PBE gives BaSrTiSnO6 [I-4] (remark: doubtful: the cell and its end members may not have kept one structure) an energy of mixing from Sr2TiSnO6 and Ba2TiSnO6 in the I4/m structure of 10.37 meV/atom.